First-principles data

Q: What does PET-OMAD-S (machine-learned potential) give for Br4CsInK2 [I4/mmm]?
A: The shear modulus (Hill average) is 6.55 GPa, the Young's modulus (Hill average) is 17.11 GPa, the elastic constant C11 is 35.23 GPa, the elastic constant C12 is 3.85 GPa, the elastic constant C13 is 4.53 GPa and the elastic constant C33 is 36.52 GPa.

Q: What does PET-OMat-S (machine-learned potential) give for Ta8Rh [I4/mmm]?
A: The shear modulus (Hill average) is 54.36 GPa, the Young's modulus (Hill average) is 149.5 GPa, the elastic constant C11 is 272.2 GPa, the elastic constant C12 is 155.0 GPa, the elastic constant C13 is 168.3 GPa and the elastic constant C33 is 263.3 GPa.